DFT results

ScTaNi4Ga2 in Amm2, No. 38 by DFT (r2SCAN) → DOS within ~0.4 eV of E_F 0.544 states/eV per atom
Pt3S2Se2Te2 in P3m1, No. 156, P(S) defect (site 2 of 2), 1 in 8 by r2SCAN+D3(BJ) → DOS within ~0.4 eV of E_F 0.259 states/eV per atom
MnFe2ZnN in P4/mmm, neutral Mn-on-Zn antisite, 30-atom cell by vdW-DF2 → DOS within ~0.4 eV of E_F 1.116 states/eV per atom, spin polarization near E_F -12.44 %, net spin magnetic moment per cell 33.46 μ_B, maximum site-projected spin moment 3.555 μ_B
Nb3Ru4Ga in R-3m, No. 166 by r2SCAN+SOC → DOS within ~0.4 eV of E_F 0.835 states/eV per atom
VPtAl2 in P4/mmm, No. 123, Au(Pt) defect, 1 in 8 by DFT (r2SCAN) (remark: doubtful: the average over energy may be far from the value at the Fermi level itself, and can even change the other way) → DOS within ~0.4 eV of E_F 0.584 states/eV per atom
Zr2Si in I4/mcm, No. 140 by hybrid DFT (HSE06) → DOS within ~0.4 eV of E_F 0.387 states/eV per atom
PtCoO2 in R-3m, Cu substituting for Pt, 1 in 7 by DFT (PBEsol) (remark: doubtful: the average over energy may be far from the value at the Fermi level itself, and can even change the other way) → DOS within ~0.4 eV of E_F 0.269 states/eV per atom
WAu19Sn4 in R3, No. 146 by HISS → DOS within ~0.4 eV of E_F 0.274 states/eV per atom
Ti6CuRhPt4 in I4/mmm, No. 139 by r2SCAN+SOC → DOS within ~0.4 eV of E_F 1.006 states/eV per atom, mixing enthalpy with respect to P4/mmm Ti3RhPt2 and P4/mmm Ti3CuPt2 -7.421 meV atom⁻¹
Au5Cu2 in C2/c, No. 15 by DFT (r2SCAN) → DOS within ~0.4 eV of E_F 0.294 states/eV per atom
Sb5Se5S2 in C2/m, No. 12 by hybrid DFT (HSE06) → DOS within ~0.4 eV of E_F 0.267 states/eV per atom
Pt2Cu5Zn in Pbam, Ga substituting for Cu (site 3 of 3), 1 in 20 by DFT (r2SCAN) → DOS within ~0.4 eV of E_F 0.218 states/eV per atom
NiIrCu12 in P-1 by DFT (PBEsol) → DOS within ~0.4 eV of E_F 0.543 states/eV per atom, maximum zone-centre vibrational frequency of the computational cell 264.7 cm-1, mixing enthalpy with respect to C2/m NiCu6 and C2/m IrCu6 -1.763 meV atom⁻¹
Pt4Pd5In4 in P-1, Sn substituting for In (site 2 of 2), 1 in 8 by rMS-RPBEl → DOS within ~0.4 eV of E_F 0.455 states/eV per atom
Ti2InN in P63/mmc by DFT (PBEsol) → DOS within ~0.4 eV of E_F 0.529 states/eV per atom
Pt5Pd2Zn in Pbam, No. 55, Mn(Pt) defect (site 3 of 3), 10% Mn by TASK → DOS within ~0.4 eV of E_F 0.833 states/eV per atom, spin polarization near E_F -1.36 %, net spin magnetic moment per cell 5.527 μ_B, maximum site-projected spin moment 4.271 μ_B